monoclinic BaPb3O4 [Pm] was studied in r2SCAN+D3(BJ), where its volume equals 19.3 Å3/atom.
orthorhombic PbHg4Se5 [Imm2] was studied in r²SCAN, where its volume equals 31.3 Å3/atom.
Within vdW-DF3-opt1, cubic CsRbNbI6 [F-43m] is found to have a volume of 39.6 Å3/atom.
monoclinic ordered Sb2Te0.5Se2.5 [Cm] was studied in rev-vdW-DF2, where its volume equals 28.1 Å3/atom.
monoclinic Li2BaCd2Si2 [C2/m] was studied in PBEsol, where its volume equals 21.5 Å3/atom.
monoclinic Ag3Hg2In3Te4Se4 [P2] was studied in HISS, where its volume equals 30.9 Å3/atom.
Sr2OsRhO6 [R-3] was studied in PBEsol, where its volume equals 12.1 Å3/atom.
tetragonal ordered Cs0.5Rb0.5HCl2 [I422] was studied in r2SCAN50, where its volume equals 28.0 Å3/atom.
Within PET-OMAD-S (machine-learned potential), tetragonal BaSc4Ga5 [P4/mmm] is found to have a volume of 20.3 Å3/atom.
Within r²SCAN, BaAuAl2Ge [I4mm] is found to have a volume of 22.5 Å3/atom.
Within SevenNet-0 (machine-learned potential), Cd2TeSe [P-4m2] is found to have a volume of 33.1 Å3/atom.
monoclinic Au2CuSn4 [C2/m] was studied in r²SCAN, where its volume equals 22.5 Å3/atom.
Within PBEsol, triclinic ordered CdSi0.5Ge0.5PAs [P1] is found to have a volume of 22.9 Å3/atom.
Within PBEsol, PtCuAl [F-43m] is found to have a volume of 16.2 Å3/atom.
Within PBEsol, monoclinic La2CoGe2 [C2/m] is found to have a volume of 22.3 Å3/atom.
trigonal NiCu3Al6 [P3m1] was studied in PET-OMat-S (machine-learned potential), where its volume equals 14.5 Å3/atom.